Calculated properties

Task: estimate the r²SCAN result for the Mo-Cu-Pt compound Mo$_{4}$CuPt$_{3}$ (space group Amm2, #38).
Answer: V/N 14.8 Å³/atom

Q: What does r²SCAN give for KLu$_{2}$F$_{7}$ (potassium lutetium fluoride) (space group Cmmm, #65)?
A: The ρ$_{calc}$ is 5.398 g/cm^3, the mean nearest-neighbor separation is 2.244 Å, the unit cell dimension a is 6.866 Å, the length of lattice vector b is 11.01 Å, the lattice parameter c is 4.250 Å and the mean Lu–neighbor distance (7 nearest neighbors) is 2.178 Å.

Q: What does WC give for NbPt2 (space group Immm) (+2% uniaxial strain along [010])?
A: The DOS within ~0.2 eV of E$_{F}$ is 0.541 states/eV per atom and the average v$_{F}$ is 6.264 10⁵ m/s.

Q: What does PBEsol give for arsenopyrite (AsFeS)?
A: The G$_{VRH}$ is 130.3 GPa, the Hill Young's modulus E$_{H}$ is 309.4 GPa, the ν (Hill average) is 0.187, the isotropic aggregate V$_{P}$ is 7.223 km/s and the isotropic aggregate V$_{S}$ is 4.480 km/s.